When a neutral Ir antisite on the vanadium site in Al2Ir2Mn2VTa in #115 (32-atom supercell) is calculated with r2SCAN meta-GGA, the average outward movement of the atoms coordinating the defect site is 0.028 Å and the maximum host-atom displacement is 0.068 Å. When In4Co in #221 is calculated with rVV10, the density of states within about 0.4 eV of the Fermi energy is 0.533 states/eV per atom. When the Be4B (100) surface in #129 (5.0 Å thick film) is calculated with HISS (remark: doubtful: it includes the strain energy of another functional's geometry), the surface energy γ is 2.3 J/m². When the SnIn2TeO8 (010) surface in #65 (10.5 Å thick film) is calculated with HISS+SOC, the theoretical band gap is 3.6 eV. When substitutional Ir on the Pt site (next to 8 Pt and 4 Zn) in ZnPd2Pt5 in #139 (1 out of 25) is calculated with BLYP (remark: doubtful: it includes the strain energy of another functional's geometry), the substitution energy is 0.3 eV. We ran HSE06 hybrid DFT on the Pt4YGe (001) surface in #51 (6.8 Å thick film) (remark: doubtful) and found that its density of states within about 0.2 eV of the Fermi energy is 0.331 states/eV per atom. When the neutral Bi vacancy in BiSc2Te in #166 (28-atom host supercell, chemical potentials taken from the elemental phases) is calculated with HSE06 hybrid DFT (remark: doubtful: it includes the strain energy of another functional's geometry), the formation energy is 3.2 eV. We ran PET-MAD-S 1.6 (machine-learned potential) on Fr2SbAs2 in C2/m and found that its volume per atom is 47 A^3/atom. When the (110) surface of UCo in I213 (13.2 Å film) is calculated with GGA-PBEsol, the surface energy γ is 2.3 J/m². We ran HSE06 hybrid DFT on substitutional Ni on the Pd site in Pd2Pt5Y in #55 (1 out of 8) and found that its density of states within about 0.4 eV of the Fermi energy is 0.571 states/eV per atom, its near-E_F spin polarization is -6.33 %, its net spin magnetisation per cell is 2.516 Bohr magnetons and its maximum local spin moment is 1.511 Bohr magnetons. When RhLiKF6 in #149 is calculated with r2SCAN meta-GGA (remark: doubtful), the hole eff. mass (directional harmonic avg.) is 7.464 m_e. We ran optPBE-vdW on InBaO3 in #221 and found that its density of states within about 0.4 eV of the Fermi energy is 0.915 states/eV per atom. We ran PET-MAD-S 1.6 (machine-learned potential) on AcCsCl4 in #227 and found that its volume per atom is 35 A^3/atom. When a sheet of ZrTeS4 in C2/m (5 layers) is calculated with MS-B86bl, the electron affinity (EA) is 4.6 eV. When the Pd3Co4 (100) surface in #71 (6.5 Å thick film) is calculated with GGA-PBEsol, the work function Φ is 4.5 eV. When the GaAg3Sr (100) surface in #107 (9.4 Å thick film) is calculated with HSE06 hybrid DFT (remark: doubtful: it includes the strain energy of another functional's geometry), the surface energy γ is 0.7 J/m². We ran HSE06 hybrid DFT on substitutional Mn on the Mo site in MoTaSi in #189 (1 out of 9) and found that its density of states within about 0.4 eV of the Fermi energy is 0.234 states/eV per atom. We ran AM05 on a neutral Hf antisite on the Ge site in NbHf2Ge in #123 (32-atom host supercell, chemical potentials taken from the elemental phases) (remark: doubtful: it includes the strain energy of another functional's geometry) and found that its formation energy is 2.0 eV. When GaIr6Mo in #123 is calculated with r2SCAN+D3(BJ), the heat of formation is -0.3 eV atom⁻¹. When Sb substituting for Bi in K2YBiS4 in P2/m (1 in 4) is calculated with HSE06 hybrid DFT, the theoretical largest energy gap near the Fermi level is 2.484 eV and the theoretical E_gap (HOMO-LUMO) is 2.484 eV. When the (100) surface of WPd3 in I4/mmm (7.7 Å film) is calculated with MACE-MPA-0 (machine-learned potential), the surface energy γ is 2.0 J/m². We ran HISS on Se substituting for S (next to 4 Ag and 2 Y) in CaYAgS3 in C2/m (1 in 18) and found that its theoretical largest energy gap near the Fermi level is 1.865 eV and its theoretical E_gap (HOMO-LUMO) is 1.865 eV. We ran r2SCAN+SOC on the Rh5Ta4 (100) surface in #139 (4.2 Å thick film) (remark: doubtful: it includes the strain energy of another functional's geometry) and found that its surface energy γ is 2.9 J/m². We ran r2SCAN meta-GGA on Au5Ga2Pb2 in C2/m and found that its mean interatomic distance between lead and its 7 nearest neighbouring atoms is 3.023 Å. When Cd substituting for Mg in MgLa2InN in P4/mmm (1 in 6) is calculated with HSE06 hybrid DFT, the density of states within about 0.4 eV of the Fermi energy is 0.264 states/eV per atom. As measured, GeO2 (amorphous) has an optical gap of 5.6 eV (absorption edge, fused glass). We ran DD-PBE0 on alpha-cristobalite GeO2 and found that its theoretical largest energy gap near the Fermi level is 7.112 eV and its theoretical E_gap (HOMO-LUMO) is 7.112 eV. We ran GGA-PBEsol on substitutional Co on the Fe site in FeLaCa2O6 in #148 (1 out of 4) (remark: not the ground state) and found that its net spin magnetisation per cell is 11 Bohr magnetons and its maximum local spin moment is 2.298 Bohr magnetons. We ran r2SCAN meta-GGA on substitutional Cu on the Rh site in Rh4MgSr in #216 (Cu doping level: 25%) and found that its density of states within about 0.4 eV of the Fermi energy is 0.886 states/eV per atom. We ran GGA-PBEsol on BiAu3Mg2 in #123 and found that its density of states within about 0.4 eV of the Fermi energy is 0.379 states/eV per atom. When substitutional Cr on the Si site in beta-Y2Si2O7 in #12 (Cr doping level: 16.7%) is calculated with GGA-PBEsol, the net spin magnetisation per cell is 2 Bohr magnetons and the maximum local spin moment is 1.521 Bohr magnetons. When neutral interstitial H in Ti3ZrHfN5 in #160 (40-atom host supercell, chemical potentials taken from the elemental phases) is calculated with TM (remark: doubtful: it includes the strain energy of another functional's geometry), the formation energy is 1.5 eV. We ran DD-r2SCANH on Mg2OS in Pmmn and found that its theoretical largest energy gap near the Fermi level is 5.396 eV and its theoretical E_gap (HOMO-LUMO) is 5.396 eV.